Computed values

Compound, Symmetry, System, Functional, Remark, Result, expt.
Pt3Cu, P4/mmm, "(110) surface, 3.9 Å film", r²SCAN, -, mean distance to the closest neighbouring atom 2.632 Å; z_max − z_min of the slab's atomic positions 1.923 Å; min. internuclear distance 2.604 Å, -
wurtz-kesterite Li2ZnSnSe4, -, "Ag_Li center (site 1 of 2), 1 out of 8", HISS, -, theoretical maximum bandgap in the neighbourhood of the Fermi energy 2.844 eV; theoretical E_LUMO − E_HOMO 2.844 eV, "undoped Li2ZnSnSe4 (monoclinic, Pc): band gap = 2.0 eV"
NbNiB, P-62m, "Hf_Nb center, 1 out of 9", GGA-PBEsol, -, substitutional energy -0.2 eV, -
Mn3WO6, R-3, "V_W⁰ center (site 2 of 2), 40 atoms per supercell", Hartree-Fock, not the ground state, net spin magnetic moment per cell 54 μ_B; maximum spin magnetic moment on a single atom 4.492 μ_B, -
Hf4Se, -, "(100) thin film, approx. thickness 8 Å, Sn instead of the outermost Hf", r²SCAN, -, DOS near E_F (about ±0.2 eV) 0.937 states/eV per atom, -
Nb2AgF12, P-1, "sheet, 1 layer", rVV10, -, formation enthalpy -2.8 eV per atom, -
Zr6RuTe2, P31m, "V_Zr⁰ center (13-fold site), 27-atom supercell, elemental reference states", GGA-PBEsol, -, formation energy 1.9 eV, -
Al3Ga3NP3As2, Pm, -, r²SCAN, -, mean nearest-neighbour (NN) separation for gallium 2.141 Å; mean nearest-neighbour (NN) separation for aluminum 2.249 Å, -
ordered Mg0.5Zn0.5La2Ag, C2/m, -, r²SCAN, -, V/N 28 Å³ per atom, -
ordered Cd0.75Hg0.25Se, Pmn2_1, "Tl_Hg center, 1 out of 4", r²SCAN, -, substitutional energy 0.4 eV, -
TiCoNiCu (110) surface, P4mm, film thickness 6.3 Å, PET-OMat-S (machine-learned potential), -, surface energy per unit area 1.9 J m⁻², -
ZrAuGa, -, "(110) thin film, approx. thickness 13 Å, Al instead of the outermost Ga", GGA-PBEsol, -, theoretical bandgap 0.0 eV, -
ZrVSnSe6, Cm, -, r²SCAN, -, DOS near E_F (about ±0.2 eV) 0.396 states/eV per atom; near-E_F spin polarization 61.13 %; maximum spin magnetic moment on a single atom 1.441 μ_B, -
Ti2TaSn, P4/mmm, "(110) surface, 9.6 Å film", GGA-PBEsol, -, surface energy per unit area 1.8 J m⁻², -
Zr4Nb2C3N3, C2/m, "V_Nb⁰ center, 36 atoms per supercell", BEEF-vdW, -, DOS near E_F (about ±0.4 eV) 0.224 states/eV per atom, -
Ta2Ru3Al, P4/mmm, -, GGA-PBEsol, -, formation enthalpy -0.5 eV per atom, -